First-principles data

## monoclinic-phase WO$_3$(001) with no adsorbates, reaction H2 → H* + H* (dissociative adsorption), lateral cell area of 1.08 nm²
r2SCAN+rVV10 results
bond distance of the new H-O bond in the product state: 1.01 Å
bond distance of the new H-W bond in the product state: 1.83 Å